Simulation summary

Formula, Symmetry, System, Functional, Remark, Result
ordered Zr₀.₅Ti₀.₅PdSi₂, Pm, "(001) biaxial strain, ε = -1.5%", r2SCAN+rVV10, -, "near-Fermi-level density of states (DOS, window half-width ≈ 0.2 eV) 0.396 states/eV per atom"
TiRuRhAl, F4̄3m, -, PET-OMat-S (machine-learned potential), -, VRH shear modulus G 108.8 GPa; Hill Young's modulus EH 276.6 GPa; elastic constant C11 356.9 GPa; elastic constant C12 123.9 GPa; elastic constant C44 103.9 GPa; isotropic Poisson ratio (VRH) 0.271
Ca2PdIrIn, Pnma, -, BEEF-vdW, doubtful: it includes the strain energy of another functional's geometry, "E_rel (reference: Pmmn ordering, 0% unlike pairs) 15.16 meV/atom"
Bi2SSeTe, Pm, -, PET-OMat-S+D3(BJ) (machine-learned potential), -, formation energy per atom -0.37 eV/atom
ordered Ga₀.₅Al₀.₅P₀.₅As₀.₅, P3m1, "(0001) biaxial strain, ε = +3%", MS2, -, effective mass of electrons 0.11 m0
Ca₄NiPd₃Zn₂, C2, -, r2SCAN+rVV10, -, formation energy per atom -0.55 eV/atom
Ge2Si3, Imma, +2% biaxial strain in the (010) plane, DFT-r2SCAN, -, first-shell Si bond distance (max.) 2.437 Å; out-of-plane strain normal to (010) -0.776 %
Cr₂GeN, P6₃/mmc, fixed Ti₂GeN cell, DFT-r2SCAN, -, magnetization M 1.42 μB/atom
V₂Si₅C₇, R3m, -, DFT-PBEsol, -, formation energy per atom -0.05 eV/atom
C₁₃H₆F₃I₂N, P2₁2₁2₁, under 6 GPa, HSE06+D3, -, theoretical smallest direct gap 2.504 eV; hole conductivity effective mass (directional harmonic mean) 1.138 m0
ordered Nb₀.₇₅Ta₀.₂₅O₂, Pmmm, -, MACE-MPA-0 (machine-learned potential), -, K0 228 GPa
WReS₂Te₂, Cm, under 4 GPa, r2SCAN+D3(BJ)-ATM, -, theoretical bandgap energy 0.00 eV